Simulation summary

hybrid DFT (HSE06) gives Ta₂W₂O₁₁ (R-3m, #166) a calculated least direct gap of 4.34 eV, a calculated band gap with spin-orbit coupling of 4.20 eV and a calculated least direct gap with spin-orbit coupling of 4.20 eV.
r2SCAN+rVV10 gives C₂₀H₂₂Ag₂F₁₂O₄S₄ (P-1, #2) a calculated least direct gap of 2.79 eV.
hybrid DFT (HSE06) gives CeGaSn₂Cl₈ (P-1, #2) a calculated least direct gap of 4.10 eV.
r2SCAN+U+rVV10 predicts that orthorhombic chromium(II) iodide has a calculated least direct gap of 1.32 eV and a calculated band gap with spin-orbit coupling of 1.17 eV.
DFT (r2SCAN) gives Pr₄O₄(AsO₄)Br (P4₂/m, #84) (remark: 4f levels left out) a calculated least direct gap of 4.77 eV.
hybrid DFT (HSE06) gives NaLaOsH₆ (F-43m, #216) a calculated least direct gap of 3.94 eV, a calculated band gap with spin-orbit coupling of 3.46 eV and a calculated least direct gap with spin-orbit coupling of 3.72 eV.
r2SCAN+rVV10 gives Ba₂MgThSe₅ (Cmc2₁, #36) a calculated least direct gap of 1.91 eV and a calculated band gap with spin-orbit coupling of 1.79 eV.
hybrid DFT (HSE06) predicts that La₄PtO₇ (C2/m, #12) has a calculated least direct gap of 2.71 eV, a calculated band gap with spin-orbit coupling of 2.01 eV and a calculated least direct gap with spin-orbit coupling of 2.71 eV.
hybrid DFT (HSE06) predicts that EuPdTeO₆ (P312, #149) has a calculated least direct gap of 0.57 eV.
DFT (r2SCAN) predicts that K₃YTa₂O₈ (P-3m1, #164) has a calculated least direct gap of 5.02 eV and a calculated band gap with spin-orbit coupling of 4.95 eV.
hybrid DFT (HSE06) predicts that PuC₁₀O₂N₂H₁₀Cl₄ (P-1, #2) has a calculated least direct gap of 3.06 eV.
hybrid DFT (HSE06) gives RbPd2Se3 (P-3m1) a calculated least direct gap of 1.35 eV and a calculated band gap with spin-orbit coupling of 1.26 eV.
hybrid DFT (HSE06) predicts that AcPaMo₂O₈ (I-4, #82) has a calculated least direct gap of 2.04 eV.
hybrid DFT (HSE06) gives CsGd₂CuSeS₃ (Cmcm, #63) a calculated least direct gap of 2.11 eV.
hybrid DFT (HSE06) gives MgV₄O₁₀ (P-1, #2) a calculated least direct gap of 3.25 eV.
hybrid DFT (HSE06) gives CaYAgSe₃ (C2/m, #12) a calculated least direct gap of 1.46 eV and a calculated band gap with spin-orbit coupling of 1.39 eV.